Task: estimate the r2SCAN result for the Ru_Cu-N_i pair in copper (Cu) [Fm-3m] (cell with 108 lattice sites, defect–defect distance 1.86 Å, 4 bridging host atoms, N 5-fold coordinated to Cu).
Answer: shortest N-Cu interatomic distance 1.93 Å